Simulation summary

ZrCl4 on unpassivated C54-TiSi2(001), adsorbed as the whole molecule, 0.64 per square nanometre by optB88-vdW (remark: partly dissociated, with a bond stretched by over 18%; the thin slab distorts; the surface is metastable, as it has a lower form) -> shortest bond from adsorbate Zr to surface Si 2.59 Å
Zr(CH3) adsorbed on Si-terminated ZrSi2(021) (axes c < a < b) by rev-vdW-DF2 -> shortest bond from adsorbate Zr to surface Si 2.66 Å, shortest bond from adsorbate Zr to surface Zr 3.13 Å, Zr-C bond length within the adsorbate 2.22 Å, longest C-H bond length within the adsorbate 1.11 Å